{"compound": "orthorhombic PdSiGe", "space_group": "No. 31", "method": "r2SCAN meta-GGA", "DOS near EF (about ±0.2 eV) [states/eV per atom]": 0.324}